RPBE on r²SCAN geometries run on bare Pt(111), one impact of a neutral 6.8 eV Xe atom, incident at 45° from the normal, on a line that passes 1.08 Å from Pt at the top and 1.87 Å from Pt at the top, slab at 0 K, at the moment of the greatest force on the projectile (remark: not checked against measurements; one trajectory, not a mean) finished: E_pot relative to the resting slab plus the isolated projectile = 3.74 eV